Within r²SCAN+U, a disordered solid solution of Ni0.25Mn0.75TiO3 (space group R-3, No. 148) is found to have a net spin magnetic moment per atom of 0.00 Bohr magnetons per atom.